DFT results

Task: estimate the DFT (PBEsol) result for PdCs2I6 [Fm-3m, #225] (-1% uniaxial deformation along [110]).
Answer: density 5.404 g cm⁻³, mean nearest-neighbour (NN) spacing 2.960 Å, shortest center-to-vertex distance in the Pd coordination polyhedron 2.686 Å, longest Pd bond length in the first coordination shell 2.690 Å and mean lateral strain ε_lat 0.481 %